Ge2 Si2 Ti1 Zr1 in P2, W-on-Zr substitution (next to 6 Ge and 4 Si), 1 in 4 / PW91 / density of states within about 0.4 eV of the Fermi level 0.300 states/eV per atom
lithium magnesium manganese oxide LiMg6MnO8 in P4/mmm, Cl-on-O substitution (next to 6 Mg), 1 in 16 / PBEsol / density of states within about 0.4 eV of the Fermi level 0.075 states/eV per atom / spin polarisation near the Fermi level 80.13 % / net spin moment of the cell 8.998 μB / largest spin moment on one atom 3.629 μB
S1 Sb2 Te2 in C2/m, Bi-on-Te substitution (2-fold site), 12.5% Bi / SCAN / density of states within about 0.4 eV of the Fermi level 0.151 states/eV per atom
barium niobium sulfide BaNbS3 in P63/mmc / r²SCAN (remark: doubtful) / density of states within about 0.4 eV of the Fermi level 0.247 states/eV per atom
Ge3 Mo1 Si5 W3 in Cm, Zn-on-Ge substitution (next to 1 Ge, 4 Si and 5 W), 16.7% Zn / PBE / density of states within about 0.4 eV of the Fermi level 0.266 states/eV per atom
cubic ZrN, Hf-on-Zr substitution, 1 in 16 / LDA / density of states within about 0.4 eV of the Fermi level 0.309 states/eV per atom
Hf-Nb-Al compound HfNbAl6 in C2/m, Fe-on-Al substitution (next to 8 Al, 3 Hf and 1 Nb), 1 in 18 / PBE / density of states within about 0.4 eV of the Fermi level 0.388 states/eV per atom / spin polarisation near the Fermi level -2.57 % / net spin moment of the cell 2.405 μB / largest spin moment on one atom 2.361 μB
C2 Ge1 Pb3 in P3m1 / r²SCAN / density of states within about 0.4 eV of the Fermi level 0.217 states/eV per atom